First-principles data

## GeSi5C2 in Amm2, at 1.5 GPa
HSE06 results
average volume per atom: 14.9 Å³/atom

## NaGaI₄ in I4̄, no. 82
PBEsol results
electron effective mass m*: 1.21 m₀

## AlAgZn in P-6m2
r2SCAN results
remark: doubtful
average Fermi velocity: 8.543 10⁵ m/s

## MgHfAsP in P2/m
PBEsol results
average volume per atom: 19.2 Å³/atom

## Lu₂Sc₂S₄BrCl₃ in Fmm2, no. 42
SCAN+rVV10 results
average volume per atom: 24.5 Å³/atom

## Cd2HgSe3 in Cc
r2SCAN results
lowest zone-centre optic mode frequency (negative when imaginary): 23.68 cm^-1

## Lu₂YAlO₆ in R3̄, no. 148, with the lattice vectors of La₂YAlO₆
LC-ωPBE results
computed Eg: 10.71 eV

## MgSe in R3m, +0.8% uniaxial strain along [1-100]
r2SCAN results
a: 4.231 Å
length of lattice vector c: 30.65 Å
D_calc: 3.266 g/cm3
avg. NN distance rNN: 2.572 Å
smallest first-neighbour distance of selenium: 2.571 Å
largest Se–ligand distance in the first coordination shell: 2.579 Å
experimental value: unstrained MgSe (rock salt, Fm-3m): density 4.21 g/cm³

## LaMnSbO6 in P312, -3% biaxial strain in the (10-10) plane, other dimensions held
MACE-MPA-0 (machine-learned potential) results
lowest zone-centre optic mode frequency (negative when imaginary): 103.3 cm^-1

## Mg₆S₅Te in Cm, no. 8
r2SCAN results
electron effective mass m*: 0.28 m₀

## SiSbSe₃ in R3̄, no. 148
SevenNet-0+D3(BJ) (machine-learned potential) results
remark: without LO-TO splitting
highest phonon wavenumber at q = 0 (without LO–TO splitting): 483 cm^-1

## BeZnCd₄Te₆ in Cm, no. 8
PET-OMAD-S (machine-learned potential) results
E_f: -0.37 eV per atom